Crystal & Symmetry & Theory & Remark & Result \\
\hline
Ba$_{2}$Pt$_{4}$AuGa$_{3}$ & P$\bar{4}$m2, No. 115 & r2SCAN meta-GGA & - & minimum Pt–Ga interatomic distance 2.52 Å; minimum Pt–Au interatomic distance 2.72 Å; minimum Ba–Pt interatomic distance 3.39 Å \\
Mg3Ni4Ge4 & Immm & r2SCAN meta-GGA & - & energy width ΔE of the hyperbolic window 0.00 eV; average imaginary part of the interband relative permittivity (800–2500 nm) 30 \\
YRh$_{2}$Ga & R$\bar{3}$m, No. 166 & r2SCAN meta-GGA & - & volume 17.2 Å³/atom \\
Hf4AlGe7 & I-4m2 & r2SCAN meta-GGA & - & main component V$_{zz}$ of the EFG tensor at Al -1.88 ×10²¹ V/m²; EFG asymmetry (Al) 0.00; absolute value of eQV_zz/h at the aluminum nucleus 6.68 MHz; highest-frequency Al NQR line 2.00 MHz \\
BaAsH & P21/m & r2SCAN+rVV10 & - & hole mass along the b-axis 0.44 m_e; hole effective mass along a direction 6° from [10$\bar{1}$] 0.45 m_e; hole effective mass along a direction 16° from [101] 0.48 m_e \\
TiMnCu$_{4}$Al$_{2}$ & P4/mmm, No. 123 & r2SCAN meta-GGA & - & mean Bader charge on titanium atoms 1.33 e; mean Bader charge on manganese atoms 0.62 e; mean Bader charge on copper atoms -1.14 e; mean Bader charge on aluminum atoms 1.30 e \\
ScCo2Zn10 & Cmcm & r2SCAN meta-GGA & - & absolute value of eQV_zz/h at the cobalt nucleus 26.8 MHz; highest-frequency Co NQR line 5.29 MHz \\
MgTa2Pd9 & P4/mmm & r2SCAN meta-GGA & - & optical reflectivity R at 450 nm 61 %; optical reflectivity R at 550 nm 64 %; optical reflectivity R at 633 nm 60 %; optical reflectivity R at 650 nm 60 % \\
Ca2AlGeAs & P21/m & r2SCAN shifted to the HSE06 gap & - & refractive index n (λ → ∞) 3.50; optical permittivity ε$_{opt}$ 12.2; index of refraction at 589 nm 4.08; birefringence Δn at long wavelengths 0.469; Δn at 589 nm 0.617; photon energy at which the direct absorption coefficient reaches 1 μm⁻¹ 0.88 eV \\
SrCoGe3 & Cmmm & r2SCAN meta-GGA & - & formation enthalpy -0.30 eV atom⁻¹ \\
Ag$_{3}$(SeO$_{4}$)F & P$\bar{4}$3m, No. 215 & r2SCAN meta-GGA & - & mean Bader basin volume V$_{Bader}$ of Ag 19.3 Å^3; mean Bader basin volume V$_{Bader}$ of Se 8.4 Å^3; mean Bader basin volume V$_{Bader}$ of O 13.6 Å^3; mean Bader basin volume V$_{Bader}$ of F 12.2 Å^3 \\
hexagonal Laves phase ScRu$_{2}$ & - & r2SCAN meta-GGA & - & interband contribution to ε$_{2}$ at 0.5 eV 73; interband contribution to ε$_{2}$ at 0.75 eV 65; interband contribution to ε$_{2}$ at 1 eV 50; interband contribution to ε$_{2}$ at 1.25 eV 46; interband contribution to ε$_{2}$ at 1.5 eV 44; interband contribution to ε$_{2}$ at 2 eV 34 \\
LiMnTiO4 & C2/c & r2SCAN+U & - & distance to the convex hull 27 meV atom⁻¹; ρ 3.89 g/cm3 \\
SrY3Zn4 & P4/mmm & r2SCAN meta-GGA & - & elastic stiffness C11 103 GPa; elastic stiffness C12 19.4 GPa; elastic stiffness C13 39.6 GPa; elastic stiffness C33 82.9 GPa; elastic stiffness C44 37.3 GPa; elastic stiffness C66 22.6 GPa \\
La$_{5}$Ge$_{3}$P & P6$_{3}$/mcm, No. 193 & r2SCAN meta-GGA & - & optical reflectivity R at 450 nm 44 %; optical reflectivity R at 550 nm 46 %; optical reflectivity R at 633 nm 44 %; optical reflectivity R at 650 nm 43 % \\
KTl$_{2}$InBr$_{4}$ & P2/m, No. 10 & r2SCAN+rVV10 & - & indium 5s band centre (filled states only, valence band top at zero) -2.79 eV; In 5p orbital occupancy per atom 0.9; Br 4p orbital occupancy per atom 5.5; bromine 4p band centre (filled states only, valence band top at zero) -2.69 eV \\
W$_{3}$MoTe$_{4}$Se$_{4}$ & P$\bar{6}$m2, No. 187 & r2SCAN+rVV10 & - & B/G 1.32; speed of longitudinal sound waves 3.23 km/s; shear wave velocity 1.99 km/s; Debye velocity 2.19 km/s; Debye temperature θ$_{D}$ 230 K; minimum lattice thermal conductivity κ$_{min}$ 0.50 W/(m K) \\
U$_{3}$O$_{8}$(OH)$_{2}$ & P$\bar{1}$, No. 2 & r2SCAN meta-GGA & - & electron DOS effective mass 17 m_e; CB effective density of states at room temperature 1.8e+21 cm^-3; energy offset of the second conduction band from the first 0.00 eV; m$_{h}$* 4.7 m_e; hole density-of-states effective mass 4.5 m_e; effective density of states in the valence band at room temperature 2.4e+20 cm^-3 \\
TlCd$_{2}$SbO$_{6}$ & R3, No. 146 & r2SCAN + spin-orbit coupling & - & SOC-induced valence-band spin splitting 36 meV; CB spin splitting 0.00 meV; coefficient α of the linear-in-k spin splitting in the conduction band 0.06 eV Å \\
Sc$_{6}$GeAs$_{3}$P$_{2}$ & C2/m, No. 12 & r2SCAN meta-GGA & - & PDOS(E$_{F}$) of scandium 3d orbitals per eV per atom of Sc 0.19; PDOS(E$_{F}$) of germanium 4s orbitals per eV per atom of Ge 0.003; PDOS(E$_{F}$) of germanium 4p orbitals per eV per atom of Ge 0.64; PDOS(E$_{F}$) of arsenic 4s orbitals per eV per atom of As 0.002; PDOS(E$_{F}$) of arsenic 4p orbitals per eV per atom of As 0.14; PDOS(E$_{F}$) of phosphorus 3p orbitals per eV per atom of P 0.083 \\
La$_{2}$RhPt & Amm2, No. 38 & r2SCAN meta-GGA & - & Fermi-level DOS including spin-orbit effects 0.53 per eV per atom; cohesive energy per atom with spin-orbit coupling (SOC) 5.54 eV atom⁻¹ \\
K6AuH2F3 & C2/m & r2SCAN shifted to the HSE06 gap & - & photon energy at which the direct absorption coefficient reaches 1 μm⁻¹ 3.55 eV; calculated absorption onset relative to the band gap 0.15 eV; photon energy at which the direct absorption coefficient reaches 10 μm⁻¹ 3.57 eV; α$_{direct}$ at λ = 589 nm 0.00 per μm; ideal solar cell efficiency η (thickness L = 0.5 μm, direct absorption) 1.0 % \\
Y$_{3}$Ni$_{6}$Sn$_{5}$ & Immm, No. 71 & r2SCAN meta-GGA & - & formation enthalpy -0.52 eV atom⁻¹ \\
Y(TeO$_{3}$)F & P2$_{1}$/m, No. 11 & r2SCAN meta-GGA & - & effective mass of electrons 1.50 m_e \\
GeF$_{3}$ & Fm$\bar{3}$m, No. 225 & r2SCAN shifted to the HSE06 gap & - & photon energy at which the direct absorption coefficient reaches 10 μm⁻¹ 5.82 eV; α$_{direct}$ at λ = 589 nm 0.00 per μm; ideal solar cell efficiency η (thickness L = 0.5 μm, direct absorption) 0.0 % \\
C$_{11}$H$_{13}$BrO & P2$_{1}$, No. 4 & r2SCAN+rVV10 & - & absolute value of eQV_zz/h at the bromine nucleus 541 MHz; highest-frequency Br NQR line 271 MHz \\
NiCo2Te6 & P-31m & r2SCAN+rVV10 & - & PDOS(E$_{F}$) of nickel 3d orbitals per eV per atom of Ni 0.22; PDOS(E$_{F}$) of cobalt 3d orbitals per eV per atom of Co 0.37; PDOS(E$_{F}$) of tellurium 5s orbitals per eV per atom of Te 0.011; PDOS(E$_{F}$) of tellurium 5p orbitals per eV per atom of Te 0.38 \\
Ba$_{3}$Pt$_{4}$In$_{4}$ & Immm, No. 71 & r2SCAN meta-GGA & - & interband contribution to ε$_{2}$ at 0.5 eV 48; interband contribution to ε$_{2}$ at 0.75 eV 28; interband contribution to ε$_{2}$ at 1 eV 26; interband contribution to ε$_{2}$ at 1.25 eV 21; interband contribution to ε$_{2}$ at 1.5 eV 16; interband contribution to ε$_{2}$ at 2 eV 15 \\
HfAgIn & Pmmn, No. 59 & r2SCAN meta-GGA & - & interband contribution to ε$_{2}$ at 0.5 eV 40; interband contribution to ε$_{2}$ at 0.75 eV 33; interband contribution to ε$_{2}$ at 1 eV 26; interband contribution to ε$_{2}$ at 1.25 eV 20; interband contribution to ε$_{2}$ at 1.5 eV 17; interband contribution to ε$_{2}$ at 2 eV 16 \\
CaIr$_{6}$Ge$_{3}$Si & P$\bar{6}$m2, No. 187 & r2SCAN meta-GGA & - & PDOS(E$_{F}$) of calcium 3d orbitals per eV per atom of Ca 0.16; PDOS(E$_{F}$) of iridium 5d orbitals per eV per atom of Ir 0.39; PDOS(E$_{F}$) of germanium 4s orbitals per eV per atom of Ge 0.031; PDOS(E$_{F}$) of germanium 4p orbitals per eV per atom of Ge 0.14; PDOS(E$_{F}$) of silicon 3p orbitals per eV per atom of Si 0.10 \\
Ag$_{2}$Au$_{3}$Ga & C2/c, No. 15 & r2SCAN meta-GGA & metallic, and in good metals electrons carry most of the heat & B/G 5.69; speed of longitudinal sound waves 3.25 km/s; shear wave velocity 1.23 km/s; Debye velocity 1.39 km/s; Debye temperature θ$_{D}$ 160 K; minimum lattice thermal conductivity κ$_{min}$ 0.47 W/(m K) \\
LaYAg & Cmcm & r2SCAN meta-GGA & - & unscreened Drude plasma energy 3.22 eV; unscreened plasma energy (minimum over polarisation directions) 2.44 eV; lowest plasmon energy 6.02 eV; plasmonic quality factor −ε$_{1}$/ε$_{2}$ at 633 nm 0.32; α$_{s}$ (opaque sample) 40 %; daylight transmittance of a 10 nm film 28 % \\